formula & space group & system & method & remark & result \\
\hline
AuFeZnSe₃ & P2₁, monoclinic & - & r2SCAN+rVV10 & - & formation energy -0.35 eV per atom \\
GaMn₂Po & P4/nmm, tetragonal & - & r2SCAN with spin-orbit coupling in second variation & - & orbital moment of the most magnetic atom in r2SCAN 0.057 μB \\
SbSiSe₄ & C2/c, monoclinic & - & r2SCAN+rVV10 & - & computed least direct gap 1.96 eV \\
Co₃FeLu₄C₄ & P4̄m2, tetragonal & double counting: fixed, bands: r2scan, kelvin: 600 & r2SCAN+DMFT at 600 K with a fixed double counting & - & magnetic ions' share of the states at the poorer edge of the gap by DMFT, taken as 0 if there is no gap or a wide band sets it 0.00 % \\
InMg₂C & P3̄, trigonal & - & r2SCAN & - & net magnetic moment 0.00 μB per atom \\
Sn2Nb2O5 & Immm & - & r2SCAN+rVV10 & - & formation energy -2.00 eV per atom \\
WRe3C2 & P-3m1 & - & r2SCAN & - & bulk modulus 407 GPa \\
OsNa₂F₇ & P1̄, triclinic & - & r2SCAN+rVV10 & the magnetic order is undecided & net magnetic moment 0.10 μB per atom \\
TaAlNiO₆ & Pnn2, orthorhombic & - & r2SCAN+U & - & volume 10.2 Å³ per atom \\
Sn₄CoK₃ & Pmmn, orthorhombic & double counting: fixed, bands: pbesol, kelvin: 600 & PBEsol+DMFT at 600 K with a fixed double counting & - & magnetic ions' share of the states at the poorer edge of the gap by DMFT, taken as 0 if there is no gap or a wide band sets it 0.00 % \\
TiVO4 & P2/m & - & r2SCAN+U & the magnetic order is undecided & net magnetic moment 0.17 μB per atom \\
Sr2RuO5 & P212121 & - & r2SCAN & - & density 5.42 g/cm³; energy above competing phases 18 meV/atom; cohesive energy 5.17 eV/atom \\
AlNiBaSi₂ & R3m, rhombohedral & - & r2SCAN & - & net magnetic moment 0.00 μB per atom \\
Ti₂LiNaH₂F₁₂ & P1, triclinic & start: r²SCAN & G₀W₀@r2SCAN & - & least direct gap by G0W0 from r2SCAN 9.14 eV; excess of the least direct gap over the band gap by G0W0 from r2SCAN 0.00 eV \\
ScSrO₂ & P2₁/m, monoclinic & - & r2SCAN & - & formation energy -3.13 eV per atom \\
Ag12Au17 & I-43m & (100) surface & r2SCAN & - & surface energy 0.80 J/m² \\